Calculated properties

[r²SCAN] Hf3Cu2Au [P4mm]: Vzz(Au) = -11.6 ×10²¹ V/m², η of the EFG at Au = 0.00, modulus of the gold nuclear quadrupole coupling e²Qq/h = 154 MHz, maximum gold nuclear quadrupole resonance (NQR) frequency = 76.9 MHz
[r²SCAN + spin-orbit coupling] ScHf2Co3 [P4/mmm]: local orbital moment on Hf for spin quantisation along the c axis = -0.024 μB, local orbital moment on Sc for spin quantisation along the a axis = -0.009 μB, local orbital moment on Hf for spin quantisation along the a axis = -0.018 μB
[r²SCAN] Pd3In [Pm-3m], neutral missing In atom (V_In), In-rich (remark: ends as Pd on In's site, 4.9 Å from a vacancy of Pd): change in total magnetization = 0.0 μB
[r²SCAN] KAuSn3 [I4mm]: modulus of the gold nuclear quadrupole coupling e²Qq/h = 115 MHz, maximum gold nuclear quadrupole resonance (NQR) frequency = 57.3 MHz
[HSE06] rhombohedral perovskite LaAlO3, N–Hf complex (N_O–Hf_Al) (remark: Hf_Al–N_O(+5) is lower with its parts further apart; Hf_Al–N_O(+5) may not be converged; Hf_Al–N_O(+4) has rearranged away from the named sites; Hf_Al–N_O(+4) may not be converged): (5+/4+) CTL above the VBM = 0.24 eV, (5+/4+) CTL below the CBM = 5.23 eV
[r²SCAN+rVV10] OsClF3 [P-1], 189Os Mössbauer resonance: nuclear quadrupole coupling constant of osmium = 34.57 mm/s, Vzz(Os) = 48.5 ×10²¹ V/m², η of the EFG at Os = 0.44
[r²SCAN] Pd6PtZn [Fm-3m]: redness (a*) = 2
[r²SCAN + spin-orbit coupling] Nb2Co2Zn [P4/mbm]: local orbital moment on Co for spin quantisation along the c axis = 0.039 μB
[GW (G0W0@r²SCAN)] Ag2CdGeTe2Se2 [C2]: calculated band-gap energy = 0.71 eV
[r²SCAN+rVV10] AuGa4Se7 [Pmn2_1], 197Au Mössbauer resonance: Au quadrupole splitting = 3.95 mm/s, Vzz(Au) = 34.7 ×10²¹ V/m², η of the EFG at Au = 0.67
[r²SCAN] Sr5NbN4F2 [Amm2]: formation energy = -1.81 eV per atom
[r²SCAN + spin-orbit coupling] Ti2VRh [P4/mmm]: magnetocrystalline anisotropy coefficient = -0.12 MJ/m³, magnetocrystalline anisotropy (MCA) = -0.046 meV per magnetic atom
[DD-RSH-CAM] ordered Ga0.2Al0.8Sb [Imm2], H interstitial (H_i): (1+/1-) CTL above the VBM = 0.63 eV, (1+/1-) CTL below the CBM = 1.02 eV
[r²SCAN] Ba2Au3In6 [P-62m]: modulus of the gold nuclear quadrupole coupling e²Qq/h = 107 MHz, maximum gold nuclear quadrupole resonance (NQR) frequency = 59.9 MHz
[r²SCAN with HSE06 band edges] In4Sn3O12 [P1], In vacancy, site 1a at 0 0 0: no. of unpaired electrons for defect charge +3 = 2
[r²SCAN+rVV10] Cs3IrBr7 [P4/mbm], 193Ir Mössbauer resonance: Ir quadrupole splitting = -5.91 mm/s, Vzz(Ir) = -38.3 ×10²¹ V/m², η of the EFG at Ir = 0.01
[r²SCAN] Zn2MoO4(SeO3) [P21]: electron polaron effective mass = 14 m_0
[HSE06 with a spin-orbit shift] Bi2Te3/MoSSe van der Waals heterostructure: calculated energy gap of MoSSe = 1.938 eV, calculated energy gap of Bi2Te3 = 0.439 eV
[r²SCAN] TiFeAs [P4/nmm]: maximum magnon velocity v_max = 38 km/s
[r²SCAN with HSE06 band edges] RbYO2 [R-3m], Cl substitutional on O (Cl_O), at the defect's most favorable μ limit (remark: further charges may be stable): formation energy with the Fermi level at midgap = 1.52 eV
[r²SCAN] RbAu2In2 [C2/m], 197Au Mössbauer resonance: Au quadrupole splitting = 2.87 mm/s, Vzz(Au) = 27.1 ×10²¹ V/m², η of the EFG at Au = 0.05
[r²SCAN] NiPt3 [P-6m2]: Drude plasma frequency = 6.82 eV, Fermi-surface rms average of vF = 5.42 ×10⁵ m/s, product of resistivity and mean free path = 6.65 ×10⁻¹⁶ Ω m², minimum plasma frequency = 4.49 eV, largest principal plasma frequency = 7.72 eV, best-axis ρλ = 5.23 ×10⁻¹⁶ Ω m²
[r²SCAN + spin-orbit coupling] Mn2Co5GeB2 [P4/mbm]: magnetocrystalline anisotropy coefficient = 0.88 MJ/m³, magnetocrystalline anisotropy (MCA) = 0.080 meV per magnetic atom, μ₀H_a = 1.9 T, dimensionless magnetic hardness (κ) = 0.91, BH_max limit = 264 kJ/m³
[r²SCAN with HSE06 band edges] K2TiO3 [Cmcm], Ta substitutional on Ti (Ta_Ti), at the defect's most favorable μ limit (remark: further charges may be stable): E_f(q = 0, EF = E_VBM) = 0.17 eV